Computed values

Substitutional Cl on the P site (Cl_P) (site 3 of 3) in orthorhombic Sr2Cu6P5 (Fmmm) (substituted fraction x = 1/10) was studied in DFT-r2SCAN, where its length of lattice vector a equals 5.667 Å, its unit-cell parameter b equals 5.669 Å, its length of lattice vector c equals 27.23 Å, its ⟨d_NN⟩ (dopant site, 5-fold coordination) equals 2.819 Å and its relative change in volume per atom equals 6.506 %.